Si(100)-p(2×2) (clean, buckled dimers), O atom (in OS; bonded to S, and to Si of the surface) of reacted SOCl2 (split into OS (on Si) and 2 × Cl (on Si)), 0.85 nm⁻² coverage
functional: PBEsol ΔSCF on r2SCAN+rVV10 geometries
remark: its lab check passed, but had no case like this; other products may be lower
O 1s core-electron binding energy (CEBE) from the adsorbate-free substrate's vacuum level on a scale anchored to one measured line: 536.33 eV